AM05 predicts that the (010) surface of GaTaO4 (Pna21) (13.9 Å film) has an IP of 7.7 eV.
PBEsol+D3 gives the (11-20) surface of KNaCd2Sb2 (P-3m1) (7.2 Å film) an IP of 4.0 eV.
HSE06 predicts that NaLiZnSe₂(110) surface (C2/m, monoclinic) (slab thickness = 11.4 Å) has an IP of 5.7 eV.
r2SCAN gives KAuC₂(110) surface (P4/mmm, tetragonal) (slab thickness = 14.9 Å) an IP of 5.0 eV.
HSE06 predicts that ScInS₂(112̄0) surface (R3̄m, rhombohedral) (slab thickness = 3.7 Å) has an IP of 6.0 eV.
LDA gives Na₂TiO₃(001) surface (C2/c, monoclinic) (slab thickness = 10.0 Å) an IP of 5.4 eV.
r²SCAN+D4 predicts that Mg₂CdZn₂Se₅(100) surface (I4̄m2, tetragonal) (slab thickness = 6.2 Å) has an IP of 5.8 eV.
r2SCAN gives KMoPO₅Cl(100) surface (P4/nmm, tetragonal) (slab thickness = 6.4 Å) an IP of 5.3 eV.
r²SCAN+SOC predicts that MgTl₂SiTe₄(100) surface (I4̄2m, tetragonal) (slab thickness = 16.7 Å) has an IP of 5.6 eV.
MS1 predicts that the (11-20) surface of Mg2Zn3S3Te2 (R3m) (4.1 Å film) has an IP of 6.1 eV.
HSE06 predicts that the (101) surface of Cs2RuO2Cl4 (I4/mmm) (11.6 Å film) has an IP of 7.3 eV.
r2SCAN predicts that the (001) surface of ScSeS (C2/m) (15.1 Å film) has an IP of 5.4 eV.